Computed values

| Crystal | Space group | System | Method | Remark | Result |
|---|---|---|---|---|---|
| Si | Fd-3m, cubic | Si_i at the 90° Shockley partial, Burgers vector 1/6⟨112⟩, line along ⟨110⟩, glide plane (111), core structure: glide set, with the double-period reconstruction, one defect per 15.4 Å of line | DFT-r2SCAN | not checked against measurements | transition level above the bulk valence band (+1/0, at the core) 0.31 eV; transition level above the bulk valence band (0/-1, at the core) 0.51 eV; transition level above the bulk valence band (+2/+1, in the bulk) 0.42 eV; transition level above the bulk valence band (+1/0, in the bulk) 0.47 eV |
| GaAs | F-43m, cubic | Cu interstitial at the As-core 90° Shockley partial dislocation, Burgers vector 1/6⟨112⟩, line along ⟨110⟩, glide plane (111), core structure: glide set, with the double-period reconstruction, one defect per 16.0 Å of line | DFT-r2SCAN | not checked against measurements; includes the potential of a charged line, which depends on the cell | transition level above the bulk valence band (-1/-3, at the core) 0.48 eV |